Cu<sub>2</sub>SnTe<sub>3</sub> (Imm2), (010) plane strained biaxially by +1.5% by HISS (remark: doubtful) -> calculated band gap 0.49 eV
Pt<sub>2</sub>NiPdSe<sub>8</sub> (P-1) by HSE06 -> calculated band gap 0.00 eV
trigonal HfSnTe₄ (No. 164), external pressure of 8 GPa by HSE12 -> calculated band gap 0.00 eV
AgCu (P4/mmm) by LAK -> calculated band gap 0.00 eV